Computed values

[r²SCAN] zinc-blende indium monophosphide (space group F-43m, no. 216), substitutional Bi impurity at the P site, neutral: nearest-neighbor Bi–In distance (4 In atoms) = 2.81 Å, radial force constant kr between Bi and each of its 4 nearest In neighbours = 6.1 eV/Å²